Simulation summary

When C_Si at the SiO2/Si(001) interface, interface model with a dimer (impurity sheet density 0.42×10¹⁴ cm⁻²) is calculated with r2SCAN (remark: an idealized interface; this method failed its lab check), the energy of segregation from the silicon interior to the interface is -0.84 eV and the electron potential energy step due to the dopant, SiO2 side minus Si side is 0.01 eV. When selenium substituted for arsenic at the interface of In0.5Al0.5As grown on In0.5Ga0.5As(001) (impurity sheet density 0.72×10¹⁴ cm⁻²) is calculated with r2SCAN, the E_seg (relative to bulk In0.5Ga0.5As) is 0.07 eV and the E_seg (relative to bulk In0.5Al0.5As) is -0.13 eV. We ran HSE06 on Bi in place of Si at the interface of MoSi2(001) on Si(110) (1.59×10¹⁴ per cm²) (remark: the contact is strongly strained; the reference site may not be converged; an idealized interface; the same calculation in r2SCAN failed its lab check) and found that its energy of segregation from the silicon interior to the interface is -1.15 eV, its E_seg (relative to bulk MoSi2) is -2.80 eV and its impurity energy in bulk MoSi2 relative to bulk silicon is 1.65 eV. When Ag/GaAs junction, Ag(110) on GaAs(110), with C_As at the interface (impurity sheet density 2.2×10¹⁴ cm⁻²) is calculated with HSE06 (remark: the reference site may not be converged; a lone dopant may differ; an idealized interface; the same calculation in r2SCAN failed its lab check on Si and Ge), the E_seg (relative to bulk GaAs) is -0.67 eV. We ran r2SCAN on substitutional Sc on the Ni site at the NiGe(010)/Ge(001) interface (impurity sheet density 1.55×10¹⁴ cm⁻²) (remark: another sort of site lies lower; a lone dopant may differ; an idealized interface; this method failed its lab check) and found that its E_seg (relative to bulk NiGe) is -1.33 eV. When sulfur substituted for arsenic or phosphorus at the interface between In0.5Ga0.5As and the InP(001) substrate (impurity sheet density 1.43×10¹⁴ cm⁻²) is calculated with r2SCAN, the E_seg (relative to bulk InP) is -0.04 eV, the E_seg (relative to bulk In0.5Ga0.5As) is -0.06 eV and the partition energy E_part (in In0.5Ga0.5As − in InP) is 0.01 eV. When C-doped CoSi2/Si(001) interface, 7-fold model (C on Si site) (impurity sheet density 0.84×10¹⁴ cm⁻²) is calculated with r2SCAN (remark: another sort of site lies lower; the contact is strongly strained; an idealized interface; this method failed its lab check), the energy of segregation from the silicon interior to the interface is 0.00 eV and the E_seg (relative to bulk CoSi2) is -2.08 eV. We ran r2SCAN on Sn in place of Si at the interface of TiN(001) on Si(001) (0.67×10¹⁴ per cm²) (remark: an idealized interface; this method failed its lab check) and found that its energy of segregation from the silicon interior to the interface is -0.44 eV and its Δφ_Bn, doped minus clean interface is -0.01 eV. We ran HSE06 on carbon substituted for germanium or silicon at the interface of Ge grown on Si(001) (impurity sheet density 1.69×10¹⁴ cm⁻²) and found that its energy of segregation from the silicon interior to the interface is -0.04 eV, its energy of segregation from the germanium interior to the interface is -0.39 eV, its transfer energy from bulk Si to bulk Ge is 0.35 eV and its band offset shift (Ge − Si) is -0.01 eV. When substitutional N on Ge or Si sites at the Si0.5Ge0.5/Si(110) interface (impurity sheet density 1.19×10¹⁴ cm⁻²) is calculated with r2SCAN (remark: another sort of site lies lower; the alloy is an ordered stand-in), the energy of segregation from the silicon interior to the interface is -0.10 eV, the E_seg (relative to bulk Si0.5Ge0.5) is -0.02 eV, the impurity energy in bulk Si0.5Ge0.5 relative to bulk silicon is -0.08 eV and the shift in band alignment of Si0.5Ge0.5 with respect to silicon is -0.01 eV. When substitutional Sb on Ge or Si sites at the Si0.75Ge0.25/Si(110) interface (impurity sheet density 1.19×10¹⁴ cm⁻²) is calculated with HSE06 (remark: the alloy is an ordered stand-in), the energy of segregation from the silicon interior to the interface is -0.01 eV, the E_seg (relative to bulk Si0.75Ge0.25) is 0.00 eV and the impurity energy in bulk Si0.75Ge0.25 relative to bulk silicon is -0.01 eV. When Al(001) contact on Si(001) with interfacial Si replaced by Se (impurity sheet density 1.69×10¹⁴ cm⁻²) is calculated with HSE06 (remark: the contact is strongly strained; the reference site may not be converged; an idealized interface; the same calculation in r2SCAN failed its lab check), the energy of segregation from the silicon interior to the interface is -2.60 eV. When F as an interstitial at the interface of C49-TiSi2(010) on Si(001) (0.84×10¹⁴ per cm²) is calculated with r2SCAN (remark: another sort of site lies lower; the contact is strongly strained; an idealized interface; this method failed its lab check), the energy of segregation from the silicon interior to the interface is -1.83 eV and the segregation energy referenced to the C49-TiSi2 interior (negative favours the interface) is -3.95 eV. When Si→Ge substitution at the NiSi2/Si(111) interface (type A) (impurity sheet density 1.95×10¹⁴ cm⁻²) is calculated with HSE06 (remark: an idealized interface; the same calculation in r2SCAN failed its lab check), the energy of segregation from the silicon interior to the interface is -0.01 eV, the E_seg (relative to bulk NiSi2) is -0.39 eV, the impurity energy in bulk NiSi2 relative to bulk silicon is 0.38 eV and the Δφ_Bn, doped minus clean interface is -0.01 eV. When substitutional Co on the Ni site at the NiGe(101)/Ge(111) interface (impurity sheet density 1.79×10¹⁴ cm⁻²) is calculated with HSE06 (remark: an idealized interface; the same calculation in r2SCAN failed its lab check), the E_seg (relative to bulk NiGe) is -0.18 eV. When NiSi0.5Ge0.5(10-1)//Si0.5Ge0.5(111) interface, Hf on Ni site (impurity sheet density 1.88×10¹⁴ cm⁻²) is calculated with r2SCAN (remark: another sort of site lies lower; a lone dopant may differ; an idealized interface; this method failed its lab check), the E_seg (relative to bulk NiSi0.5Ge0.5) is -1.57 eV and the Δφ_Bn, doped minus clean interface is 0.13 eV. We ran r2SCAN on Sb in place of Si at the interface of TiSi(001) on Si(111) (0.49×10¹⁴ per cm²) (remark: the contact is strongly strained; an idealized interface; this method failed its lab check) and found that its energy of segregation from the silicon interior to the interface is -0.95 eV and its E_seg (relative to bulk TiSi) is -1.12 eV. When substitutional In on the Si site at the Ti5Si3(0001)/Si(111) interface (impurity sheet density 1.95×10¹⁴ cm⁻²) is calculated with HSE06 (remark: another sort of site lies lower; the contact is strongly strained; an idealized interface; the same calculation in r2SCAN failed its lab check), the energy of segregation from the silicon interior to the interface is -1.77 eV, the E_seg (relative to bulk Ti5Si3) is -1.93 eV and the impurity energy in bulk Ti5Si3 relative to bulk silicon is 0.16 eV. When Bi in place of Ge at the interface of NiGe(010) on Ge(001) (1.55×10¹⁴ per cm²) is calculated with HSE06 (remark: the reference site may not be converged; an idealized interface; the same calculation in r2SCAN failed its lab check), the energy of segregation from the germanium interior to the interface is -1.09 eV, the E_seg (relative to bulk NiGe) is -0.92 eV and the impurity energy in bulk NiGe relative to bulk germanium is -0.17 eV. When La in place of Ti at the interface of TiSi(111) on Si(001) (1.12×10¹⁴ per cm²) is calculated with HSE06 (remark: an idealized interface; the same calculation in r2SCAN failed its lab check), the E_seg (relative to bulk TiSi) is -2.97 eV and the Δφ_Bn, doped minus clean interface is 0.00 eV. When B in place of Si at the interface of TiSi(010) on Si(110) (0.8×10¹⁴ per cm²) is calculated with r2SCAN (remark: the contact is strongly strained; the reference site may not be converged; an idealized interface; this method failed its lab check), the energy of segregation from the silicon interior to the interface is -1.20 eV and the E_seg (relative to bulk TiSi) is -0.62 eV. We ran r2SCAN on Tl_Ge at the GaAs/Ge(001) heterointerface (impurity sheet density 0.78×10¹⁴ cm⁻²) and found that its energy of segregation from the germanium interior to the interface is -0.59 eV. When oxygen substituted for nitrogen at the interface of Al0.25Ga0.75N grown on GaN(0001) (impurity sheet density 0.95×10¹⁴ cm⁻²) is calculated with r2SCAN, the E_seg (relative to bulk GaN) is 0.05 eV and the E_seg (relative to bulk Al0.25Ga0.75N) is 0.02 eV. We ran r2SCAN on Sb substituting for Si at the Si(001)/SiO2 interface (rough model) (impurity sheet density 0.84×10¹⁴ cm⁻²) (remark: an idealized interface; this method failed its lab check) and found that its energy of segregation from the silicon interior to the interface is -0.13 eV.